DFT results

Compound; Case; Method; Remark; log10 uptake rate on Co(0001) minus log10 uptake rate on HfO₂ at 250 °C
bare Co(0001) versus amorphous HfO2 with 6.7 OH per nm²; "initial uptake of MoO2Cl2 after the inhibitor acetylacetone (enol) (100 Pa; a layer with a one-molecule gap in each cell wherever it stays), precursor at 10 Pa"; transition-state theory on rev-vdW-DF2//r²SCAN+rVV10 (no better than guessing on published processes); "this method missed its lab check on sticking probabilities; first steps on ideal surfaces, not a film's selectivity; one patch of a glass that a learned potential made; this approach missed its lab check on selectivity; uptake on Co(0001) may be too high; uptake on HfO2 is rough"; 0.9